crystal; system; functional; work function [eV]
Mn2SSe2; sheet, two layers, parallel, Se over S; SOGGA; 5.3
AsSe3Sn; 2D sheet, two layers, parallel, Se over Se; BEEF-vdW; 5.5
TaSe2 (tantalum(IV) selenide); 2D sheet, two layers, parallel, Se over Ta; LDA; 5.0
GaNi3Te2; 2D sheet, two layers, parallel, Te over Te; HISS; 4.7
ZnSnO3 (zinc tin trioxide); 2D sheet, two layers, parallel, O over a deeper O; BEEF-vdW; 5.7
Ni2SnTe2; sheet, two layers, turned 180°, Te over Ni; LDA; 5.1